1. clean tungsten (110) surface, ordered monolayer of the amine C12H27N (R-NH2 → RNH2*, R = dodecyl), 1-molecule cell, 3.54 molecules/nm²: optB88-vdW on rev-vdW-DF2 geometries (remark: this kind of calculation missed its lab check; such changes were mostly too negative; noisy by about 0.05 eV) change in work function on coating -2.60 eV
2. clean tantalum (110) surface, ordered monolayer of the phosphonic acid C6H7O3P (R-PO(OH)2 → RPO3H* + ½ H2, R = phenyl), 2-molecule cell, 5.21 molecules/nm²: BEEF-vdW on rev-vdW-DF2 geometries (remark: this kind of calculation missed its lab check; such changes were mostly too negative; a proton has passed between the heads, so the equation gives their average form) change in work function on coating -2.83 eV
3. bare Ru(0001), ordered monolayer of the thiol C10H5F17S (R-SH → RS* + ½ H2, R = 1H,1H,2H,2H-perfluorodecyl), 3.17 molecules per nm², 2 per cell: rev-vdW-DF2 (remark: this kind of calculation missed its lab check; such changes were mostly too negative) change in work function on coating -0.40 eV
4. bare (001)-oriented monoclinic WO3 surface, ordered monolayer of the amine C10H6F17N (R-NH2 → RNH2*, R = 1H,1H,2H,2H-perfluorodecyl), 2-molecule cell, 3.69 molecules/nm²: optB88-vdW on rev-vdW-DF2 geometries (remark: this kind of calculation missed its lab check; such changes were mostly too negative) change in work function on coating (the step in the vacuum level, with no band bending) -0.62 eV
5. clean cobalt (0001) surface, ordered monolayer of the sulfonic acid C18H38O3S (R-SO3H → RSO3* + ½ H2, R = octadecyl), 1-molecule cell, 4.76 molecules/nm²: rev-vdW-DF2 (remark: this kind of calculation missed its lab check; such changes were mostly too negative) change in work function on coating -2.03 eV
6. bare Cu2O(111), ordered monolayer of the thiol C11H22S (R-SH → RS* + H*, R = undec-10-enyl, H* on a surface anion), 3.23 molecules per nm², 1 per cell: optB88-vdW on rev-vdW-DF2 geometries (remark: this kind of calculation missed its lab check; such changes were mostly too negative; a non-stoichiometric surface may be more stable; includes a rearrangement of the surface) change in work function on coating (the step in the vacuum level, with no band bending) -1.17 eV
7. bare rutile TiO2(110), ordered monolayer of the thiol C8H18S (R-SH → RS* + H*, R = octyl, H* on a surface anion), 2-molecule cell, 3.49 molecules/nm²: optB88-vdW on rev-vdW-DF2 geometries (remark: this kind of calculation missed its lab check; sensitive to the slab's thickness; such changes were mostly too negative; protons moved, so the layer isn't quite the equation's product) change in work function on coating (the step in the vacuum level, with no band bending) -1.18 eV
8. bare Cu(100), ordered monolayer of the thiol C2H6S (R-SH → RS* + ½ H2, R = ethyl), 5.26 molecules per nm², 2 per cell: r2SCAN+rVV10 on rev-vdW-DF2 geometries (remark: this kind of calculation missed its lab check; without the metal adatoms that real thiolates bind; such changes were mostly too negative) change in work function on coating -2.04 eV
9. clean nickel (111) surface, ordered monolayer of the thiol C2H6S (R-SH → RS* + ½ H2, R = ethyl), 1-molecule cell, 4.81 molecules/nm²: r2SCAN+rVV10 on rev-vdW-DF2 geometries (remark: this kind of calculation missed its lab check; such changes were mostly too negative) change in work function on coating -2.00 eV
10. bare Mo(110), ordered monolayer of the amine C10H6F17N (R-NH2 → RNH2*, R = 1H,1H,2H,2H-perfluorodecyl), 3.58 molecules per nm², 1 per cell: r2SCAN+rVV10 on rev-vdW-DF2 geometries (remark: this kind of calculation missed its lab check; such changes were mostly too negative) change in work function on coating -1.26 eV
11. clean silver (111) surface, ordered monolayer of the thiol C18H38S (R-SH → RS* + ½ H2, R = octadecyl), 1-molecule cell, 4.63 molecules/nm²: r2SCAN+rVV10 on rev-vdW-DF2 geometries (remark: this kind of calculation missed its lab check; without the metal adatoms that real thiolates bind; such changes were mostly too negative) change in work function on coating -0.47 eV
12. α-cristobalite SiO2(101) with 4.9 single silanols per nm², ordered monolayer of the silanetriol C11H26O4Si (O-H* + R-Si(OH)3 → O-Si(OH)2R* + H2O, R = 11-hydroxyundecyl), 4.9 molecules per nm², 2 per cell: optB88-vdW on rev-vdW-DF2 geometries (remark: this kind of calculation missed its lab check; such changes were mostly too negative; the silanes aren't cross-linked) change in work function on coating (the step in the vacuum level, with no band bending) 1.10 eV
13. unmodified TiN (100) surface, ordered monolayer of the amine C8H19N (R-NH2 → RNH2*, R = octyl), 2-molecule cell, 3.2 molecules/nm²: r2SCAN+rVV10 on rev-vdW-DF2 geometries (remark: this kind of calculation missed its lab check; such changes were mostly too negative) change in work function on coating -1.40 eV
14. H:Si(100)-(2×1) with one Si–H bond per dimer atom, ordered monolayer of the alkene C6H12 (Si-H* + R-CH=CH2 → Si-CH2CH2R*, R = butyl), 2-molecule cell, 3.38 molecules/nm²: optB88-vdW on rev-vdW-DF2 geometries (remark: this kind of calculation missed its lab check; such changes were mostly too negative) change in work function on coating (the step in the vacuum level, with no band bending) -0.70 eV
15. bare (-111)-oriented monoclinic HfO2 surface, ordered monolayer of the carboxylic acid C13H23F3O2 (R-COOH → RCOO* + H*, R = 12,12,12-trifluorododecyl, H* on a surface anion), 1-molecule cell, 2.29 molecules/nm²: optB88-vdW on rev-vdW-DF2 geometries (remark: this kind of calculation missed its lab check; such changes were mostly too negative) change in work function on coating (the step in the vacuum level, with no band bending) -1.15 eV
16. clean gold (111) surface, ordered monolayer of the phosphonic acid C12H27O3P (R-PO(OH)2 → RPO3* + H2, R = dodecyl), 1-molecule cell, 3.43 molecules/nm²: r2SCAN+rVV10 on rev-vdW-DF2 geometries (remark: this kind of calculation missed its lab check; such changes were mostly too negative; without the herringbone reconstruction) change in work function on coating 0.14 eV
17. bare Pt(111), ordered monolayer of the thiol C11H24S (R-SH → RS* + ½ H2, R = undecyl), 5 molecules per nm², 1 per cell: r2SCAN+rVV10 on rev-vdW-DF2 geometries (remark: this kind of calculation missed its lab check; such changes were mostly too negative) change in work function on coating -2.37 eV
18. α-Al2O3 (surface orientation (0001), no adsorbates), ordered monolayer of the carboxylic acid C3H6O2 (R-COOH → RCOO* + H*, R = ethyl, H* on a surface anion), 1-molecule cell, 2.56 molecules/nm²: r2SCAN+rVV10 on rev-vdW-DF2 geometries (remark: this kind of calculation missed its lab check; such changes were mostly too negative) change in work function on coating (the step in the vacuum level, with no band bending) -0.46 eV
19. (0001) face of beta-Si3N4 covered with 6.0 OH and 6.0 NH per nm², ordered monolayer of the aminosilane C22H49NSi (O-H* + R-SiMe2(NMe2) → O-SiMe2R* + HNMe2, R = octadecyl), 1-molecule cell, 2 molecules/nm²: optB88-vdW on rev-vdW-DF2 geometries (remark: this kind of calculation missed its lab check; such changes were mostly too negative) change in work function on coating (the step in the vacuum level, with no band bending) -1.05 eV
20. bare (-111)-oriented monoclinic ZrO2 surface, ordered monolayer of the phosphonic acid C10H6F17O3P (R-PO(OH)2 → RPO3H* + H*, R = 1H,1H,2H,2H-perfluorodecyl, H* on a surface anion), 3-molecule cell, 3.38 molecules/nm²: rev-vdW-DF2 (remark: this kind of calculation missed its lab check; such changes were mostly too negative; protons moved, so the layer isn't quite the equation's product) change in work function on coating (the step in the vacuum level, with no band bending) 0.46 eV